DFT results

Crystal; Space group; System; Functional; Volume per atom [Å³ per atom]
barium palladium oxide BaPdO3; C2/m; -; r²SCAN+D3(BJ)-ATM; 14.8
intermetallic Au5Ni; P4/mmm; -; EAM (force field); 16.0
intermetallic Co2AlNi2; C2/m; -; PBEsol; 10.8
1T-silicon ditelluride; -; -; optB88-vdW; 29.4
cobalt gallium sulfide CoGaS; Pmn2_1; -; PBEsol; 13.8
lanthanum bismuth aluminum oxide LaBiAl2O6; R3; +2% biaxial strain in the (0001) plane; LDA; 11.0
YHfB4; P6/mmm; -; r2SCAN; 10.9
ordered Sn0.6Ge0.4Se2; P-3m1; -; rVV10; 25.4